HSE06 run on W5Mo (P4/mmm) finished: calculated E_gap = 0.00 eV
DD-r2SCANH run on MgGa2SnO6 (R3, no. 146) finished: calculated E_gap = 5.58 eV